BiRhO3 (Pnma), (001) surface, 5.3 Å film by r2SCAN meta-GGA → ionization energy 4.33 eV
Br1 I1 K1 Rb1 (110) (P4/mmm), 13.8 Å thick film by MACE-MPA-0 (machine-learned potential) → surface energy 0.09 J/m²